crystal  system  method  remark  result
aqueous cleavage of the Si-Si bond of Si(SiH3)(PH2)(OH)-SiH3 (a cluster model of silicon with phosphorus) by water  microsolvated by 3 additional waters, in pure water, associative channel  ωB97M-V/SMD//B3LYP-D4  this method missed its lab check; in ωB97M-V/SMD it lies below a neighboring minimum, so is no barrier from that side  free energy of TS1 with respect to the isolated reactants at 25 °C (Si–O formation with 2 H transfers) 94.5 kJ mol⁻¹
OH⁻-mediated Ge–Si bond scission in the SiGe model cluster GeH<sub>2</sub>(SiH<sub>3</sub>)-SiH<sub>3</sub> in water  3 more waters included explicitly, 1 mol dm⁻³ etchant, proceeds directly with no adduct  LC-ωPBE-D3(BJ)/SMD//B3LYP-D4  this method missed its lab check; no saddle was found, so a constrained structure stands in for it  Gibbs free energy of the first transition state (Ge–O formation, Ge–Si cleavage and H transfer) relative to the separated reactants at 25 °C 135.7 kJ mol⁻¹
water attack facilitated by NH<sub>3</sub>(aq) on the SiN_x model cluster SiF<sub>3</sub>-NHSiH<sub>3</sub> with rupture of the Si–N bond  3 extra explicit H2O, [etchant] = 1 M, associative pathway  r2SCAN-D4/SMD//B3LYP-D4  this method missed its lab check; no saddle was found, so a constrained structure stands in for it  ΔG<sub>TS1</sub> relative to the sum of the isolated reactants (Si–O bond making, T = 25 °C) 24.4 kJ mol⁻¹
aqueous-phase reaction of H2O with the hydrogen-terminated Si10 cage that cleaves the SiH<sub>2</sub>-Si bond at an edge site representing the (100) surface  model with 3 extra explicit waters, reacting directly in pure water without forming an adduct  ωB97M-V/SMD//B3LYP-D4  this method missed its lab check; no saddle was found, so a constrained structure stands in for it  Gibbs energy of the first transition state relative to the separated reactants (Si-O forms, Si-Si breaks and 2 H transfers, 25 °C) 121.6 kJ/mol
the aqueous cleavage of the Ge-H bond of GeH(GeH3)2-H (a cluster model of germanium) by OH⁻  no further explicit waters, etchant at 1 mol/L, direct path with no adduct  ωB97M-V/SMD//B3LYP-D4  this method missed its lab check; no saddle was found, so a constrained structure stands in for it; with so few waters the separated reactants lie too high, so the etchant seems too reactive  G<sub>rel</sub> of the first TS (Ge-O forming, Ge-H breaking) at 25 °C, referenced to the free reactants 79.9 kJ mol⁻¹
aqueous oxidation of the Si-Si bond of SiH2(OH)-Si(GeH3)3 (a cluster model of SiGe) by peracetic acid  extra explicit H2O: 3, etchant: 1 mol/L, reaction type: multistep oxidation  ωB97M-V/C-PCM//B3LYP-D4  this method missed its lab check; in ωB97M-V/SMD it lies below a neighboring minimum, so is no barrier from that side  free energy of TS1 with respect to the isolated reactants at 25 °C (Si–O formation with 2 H transfers) 85.7 kJ mol⁻¹
H<sub>3</sub>PO<sub>4</sub>-mediated Si–O cleavage of SiF<sub>3</sub>-OGe(OH)<sub>3</sub> in water (cluster model for the oxide of SiGe)  3 extra explicit H2O, [etchant] = 1 M, associative pathway  r2SCAN-D4/SMD//B3LYP-D4  this method missed its lab check; in ωB97M-V/SMD it lies below a neighboring minimum, so is no barrier from that side  ΔG<sub>TS1</sub> relative to the sum of the isolated reactants (Si–O bond making, T = 25 °C) 8.0 kJ mol⁻¹; ΔG(isolated reactants → H-transfer TS4) at 25 °C 17.8 kJ mol⁻¹
F⁻ attack on a GeH(GeH<sub>3</sub>)(SiH<sub>3</sub>)-SiH<sub>3</sub> cluster representing SiGe with Ge–Si bond rupture in aqueous medium  3 more waters included explicitly, 1 mol dm⁻³ etchant, proceeds directly with no adduct  LC-ωPBE-D3(BJ)/SMD//B3LYP-D4  this method missed its lab check; no saddle was found, so a constrained structure stands in for it  G<sub>rel</sub> of the first TS (Ge-F forming, Ge-Si breaking) at 25 °C, referenced to the free reactants 190.0 kJ mol⁻¹; G<sub>rel</sub>(TS2) at 25 °C (Ge–O bond making, isolated reactants = 0) 193.8 kJ mol⁻¹
HF attack on the germanium model cluster Ge(GeH<sub>3</sub>)(OH)<sub>2</sub>-GeH<sub>3</sub> with Ge–Ge bond rupture in aqueous solution  3 extra explicit H2O, [etchant] = 1 M, associative pathway  LC-ωPBE-D3(BJ)/SMD//B3LYP-D4  this method missed its lab check; in ωB97M-V/SMD it lies below a neighboring minimum, so is no barrier from that side  free energy of TS1 with respect to the isolated reactants at 25 °C (Ge–F formation with 2 H transfers) 53.7 kJ mol⁻¹
aqueous cleavage of the Si-Ge bond of Si(OSiH3)3-GeH3 (a cluster model of SiGe under its native oxide) by F⁻  3 extra explicit H2O, [etchant] = 1 M, associative pathway  ωB97M-V/C-PCM//B3LYP-D4  this method missed its lab check; in ωB97M-V/SMD it lies below a neighboring minimum, so is no barrier from that side  ΔG<sub>TS1</sub> relative to the sum of the isolated reactants (Si–F bond making, T = 25 °C) 37.5 kJ mol⁻¹
the aqueous cleavage of the Si-Cl bond of Si(SiH3)3-Cl (a cluster model of silicon after a halogen's etch) by F⁻  1 further explicit water, etchant at 1 mol/L, associative path  ωB97M-V/SMD//B3LYP-D4  this method missed its lab check; no saddle was found, so a constrained structure stands in for it; with so few waters the separated reactants lie too high, so the etchant seems too reactive  ΔG<sub>TS1</sub> relative to the sum of the isolated reactants (Si–F bond making, T = 25 °C) 26.3 kJ mol⁻¹; relative free energy of TS2 at 25 °C (Si-Cl cleavage, separated reactants taken as zero) -25.9 kJ mol⁻¹
the aqueous cleavage of the Ga-N bond of Ga(OH)2(H2O)-NHGa(OH)2(H2O) (a cluster model of GaN) by H2SO4  3 further explicit waters, etchant at 1 mol/L, its parts already together, a path on which the metal first binds the new group  ωB97M-V/C-PCM//B3LYP-D4  this method missed its lab check; the vibrations don't confirm a saddle; includes the metal's uptake of water; the metal may hold too few waters; forms with a further bridge, which can be much lower, were left out  ΔG at 25 °C from the separated reactants to the first transition state (Ga–O bond formation with hydrogen transfer) -39.5 kJ mol⁻¹
aqueous cleavage of the Si-Si bond of Si(OSiH3)(SiH3)(OH)-SiH3 (a cluster model of silicon with oxygen) by water  microsolvated by 3 additional waters, in pure water, associative channel  LC-ωPBE-D3(BJ)/SMD//B3LYP-D4  this method missed its lab check; in ωB97M-V/SMD it lies below a neighboring minimum, so is no barrier from that side  free energy of TS1 with respect to the isolated reactants at 25 °C (Si–O formation with 2 H transfers) 79.4 kJ mol⁻¹; Gibbs free energy of TS3 (H transfer) relative to the separated reactants at 25 °C 82.5 kJ mol⁻¹
Si–Ge oxidation by H<sub>2</sub>O<sub>2</sub>(aq) in SiGe modeled as the SiH<sub>2</sub>(GeH<sub>3</sub>)-GeH<sub>3</sub> cluster  extra explicit H2O: 3, etchant: 1 mol/L, reaction type: multistep oxidation  PBE0-D3(BJ)/SMD//B3LYP-D4  this method missed its lab check; in ωB97M-V/SMD it lies below a neighboring minimum, so is no barrier from that side  free energy of TS1 with respect to the isolated reactants at 25 °C (Si–O formation with 2 H transfers) 93.1 kJ mol⁻¹
aqueous-phase oxidation of the germanium–hydrogen bond of GeH(GeH<sub>3</sub>)F-H, a cluster representing germanium, by peroxyacetic acid  extra explicit H2O: 3, etchant: 1 mol/L, reaction type: multistep oxidation  r2SCAN-D4/SMD//B3LYP-D4  this method missed its lab check; no saddle was found, so a constrained structure stands in for it  ΔG<sub>TS1</sub> relative to the sum of the isolated reactants (Ge–O bond making, T = 25 °C) 30.5 kJ mol⁻¹
aqueous oxidation of the Si-Si bond of Si(OH)-Si at a corner of a ten-atom cage cut from silicon and capped with H, as on a (111) face (a cluster model of silicon) by H2O2  extra explicit H2O: 3, etchant: 1 mol/L, reaction type: multistep oxidation  LC-ωPBE-D3(BJ)/SMD//B3LYP-D4  this method missed its lab check; in ωB97M-V/SMD it lies below a neighboring minimum, so is no barrier from that side  ΔG at 25 °C from the separated reactants to the first transition state (Si–O bond formation with hydrogen transfer) 86.5 kJ mol⁻¹
Ge wet-etch step modeled by Ge-Ge cleavage of the Ge(GeH<sub>3</sub>)<sub>2</sub>F-GeH<sub>3</sub> cluster with F⁻(aq)  3 extra explicit H2O, [etchant] = 1 M, associative pathway  r2SCAN-D4/SMD//B3LYP-D4  this method missed its lab check; no saddle was found, so a constrained structure stands in for it; in ωB97M-V/SMD it lies below a neighboring minimum, so is no barrier from that side  ΔG<sub>TS1</sub> relative to the sum of the isolated reactants (Ge–F bond making, T = 25 °C) 30.1 kJ mol⁻¹
aqueous cleavage of the Ge-Ge bond of Ge(GeH3)(OH)2-GeH3 (a cluster model of germanium) by two HF  associative reaction path, 1 M etchant as a preformed complex, 3 added explicit waters  ωB97M-V/C-PCM//B3LYP-D4  this method missed its lab check; in ωB97M-V/SMD it lies below a neighboring minimum, so is no barrier from that side  free energy of TS1 with respect to the isolated reactants at 25 °C (Ge–F formation with 2 H transfers) 45.5 kJ mol⁻¹
the aqueous cleavage of the Si-F bond of Si(SiH3)3-F (a cluster model of silicon after a halogen's etch) by OH⁻  no further explicit waters, etchant at 1 mol/L, associative path  ωB97M-V/C-PCM//B3LYP-D4  this method missed its lab check; no saddle was found, so a constrained structure stands in for it; with so few waters the separated reactants lie too high, so the etchant seems too reactive  ΔG<sub>TS1</sub> relative to the sum of the isolated reactants (Si–O bond making, T = 25 °C) 20.9 kJ mol⁻¹
aqueous reaction Si(NH<sub>2</sub>)<sub>3</sub>-NHSiH<sub>3</sub> + HF + H<sub>3</sub>PO<sub>4</sub> (Si–N cleavage, silicon nitride cluster model)  associative reaction path, 1 M etchant as a preformed complex, 3 added explicit waters  ωB97M-V/C-PCM//B3LYP-D4  this method missed its lab check; the vibrations don't confirm a saddle  ΔG<sub>TS1</sub> relative to the sum of the isolated reactants (Si–F bond making, T = 25 °C) 26.4 kJ mol⁻¹
the aqueous cleavage of the Si-H bond of Si(GeH3)(SiH3)2-H (a cluster model of SiGe) by water  3 further explicit waters, in pure water, associative path  LC-ωPBE-D3(BJ)/SMD//B3LYP-D4  this method missed its lab check; in ωB97M-V/SMD it lies below a neighboring minimum, so is no barrier from that side  free energy of TS1 with respect to the isolated reactants at 25 °C (Si–O formation with 2 H transfers) 118.4 kJ mol⁻¹
reaction in which aqueous F⁻ cleaves the Si-Cl bond of SiH<sub>3</sub>-Cl  3 extra explicit H2O, [etchant] = 1 M, associative pathway  PBE0-D3(BJ)/SMD//B3LYP-D4  this method missed its lab check; no saddle was found, so a constrained structure stands in for it; in ωB97M-V/SMD it lies below a neighboring minimum, so is no barrier from that side  ΔG<sub>TS1</sub> relative to the sum of the isolated reactants (Si–F bond making, T = 25 °C) 28.7 kJ mol⁻¹
the aqueous cleavage of the Hf-N bond of Hf(NH2)3-NHHf(NH2)3 (a cluster model of a nitrogen-rich nitride of Hf) by HCl  3 further explicit waters, etchant at 1 mol/L, its parts already together, a path on which the metal first binds the new group  ωB97M-V/SMD//B3LYP-D4  this method missed its lab check; the vibrations don't confirm a saddle; includes the metal's uptake of water; the metal may hold too few waters; forms with a further bridge, which can be much lower, were left out  ΔG<sub>TS1</sub> relative to the sum of the isolated reactants (Hf–Cl bond making, T = 25 °C) -414.2 kJ mol⁻¹
the aqueous cleavage of the Si-F bond of SiH2(SiH3)-F (a cluster model of silicon after a halogen's etch) by acid hydrolysis with H3O⁺  3 further explicit waters, etchant at 1 mol/L, associative path  PBE0-D3(BJ)/SMD//B3LYP-D4  this method missed its lab check; no saddle was found, so a constrained structure stands in for it; probably too high, as the hydronium must stay beside the bond  ΔG<sub>TS1</sub> relative to the sum of the isolated reactants (Si–O bond making, T = 25 °C) 55.8 kJ mol⁻¹